Simulation summary

Compound, Symmetry, System, Theory, Remark, Result
Ta6NbIr, Cmmm, -, DFT (r2SCAN), -, Ir-site Vzz 2.07 ×10²¹ V/m²; Ir-site field-gradient asymmetry parameter 0.37
tetragonal Cu3AsO4, I-42m, -, HSE06 + spin-orbit coupling, -, intrinsic a-axis conductivity per unit relaxation time (σa/τ) at T = 300 K 0.0020 ×10¹⁸ per Ω m s; intrinsic a-axis conductivity per unit relaxation time (σa/τ) at T = 600 K 0.29 ×10¹⁸ per Ω m s; intrinsic a-axis conductivity per unit relaxation time (σa/τ) at T = 900 K 1.7 ×10¹⁸ per Ω m s; intrinsic c-axis conductivity normalised by the relaxation time τ at 300 K 0.0016 ×10¹⁸ per Ω m s; intrinsic c-axis conductivity normalised by the relaxation time τ at 600 K 0.24 ×10¹⁸ per Ω m s; intrinsic c-axis conductivity normalised by the relaxation time τ at 900 K 1.5 ×10¹⁸ per Ω m s
triclinic CuC2NH2Br, P-1, holes, HSE06 + spin-orbit coupling, -, (S²σ/τ)_max at T = 300 K 15 ×10¹⁰ W/(m K² s); (S²σ/τ)_max at T = 600 K 19 ×10¹⁰ W/(m K² s); (S²σ/τ)_max at T = 900 K 21 ×10¹⁰ W/(m K² s)
MgFe6P4, P-6m2, -, r²SCAN + spin-orbit coupling, -, MAE density 0.026 MJ/m³; magneto-crystalline anisotropy energy E_MCA 0.0035 meV per magnetic atom
tetragonal MnNi6Ir, P4/mmm, -, r²SCAN + spin-orbit coupling, -, orbital magnetic moment of manganese with spins along c 0.012 μ_B; orbital magnetic moment of iridium with spins along c 0.230 μ_B; Mn orbital moment for magnetization along the a axis 0.020 μ_B; Ir orbital moment for magnetization along the a axis 0.232 μ_B
delafossite AgScO2, R-3m, "interstitial Ag, in equilibrium with the phases into which the crystal would decompose", r²SCAN with HSE06 band edges, -, formation energy E_f of the defect with charge +1 for a Fermi level at the top of the valence band 0.51 eV
monoclinic TiSe3, P2_1/m, -, HSE06 + spin-orbit coupling, -, intrinsic conductivity per unit relaxation time (σ/τ) at T = 900 K 1.0 ×10¹⁸ per Ω m s
triclinic PtSe2F, P-1, -, r²SCAN+rVV10, -, "RMS atomic displacement (F, a axis, 298 K) 0.144 Å; rms displacement of F along the b axis at 298 K 0.165 Å; F c-axis RMS displacement at 298 K 0.108 Å"
tetragonal MgCrIr2, P4/mmm, -, r²SCAN + spin-orbit coupling, -, MAE density 1.12 MJ/m³; magneto-crystalline anisotropy energy E_MCA 0.39 meV per magnetic atom
LaIrGa4, Cmcm, -, DFT (r2SCAN), -, Ir-site Vzz 9.72 ×10²¹ V/m²; Ir-site field-gradient asymmetry parameter 0.39
α-Bi2Te3, -, electron carriers, r²SCAN + spin-orbit coupling, "The undoped crystal's own electrons and holes change the coefficient by 10 μV/K or more up to 10¹⁹ per cm³ at 300 K, up to 10¹⁹ at 600 K and up to 10²⁰ at 900 K, and the second set's often at heavier doping and lower temperature too. Those values, of which some even have their sign reversed, hang on the gap, and on giving electrons and holes the same relaxation time. r2SCAN usually makes a gap too narrow. HSE06 gives these bands a gap of 0.09 eV", Seebeck coefficient at 600 K and a carrier concentration of 1e+18 cm⁻³ 9 uV/K
trigonal AgCuNiF6, P-31c, 300 K, r²SCAN+U, -, phonon frequency below which 50% of the heat is carried 55 1/cm; phonon frequency below which 90% of the heat is carried 183 1/cm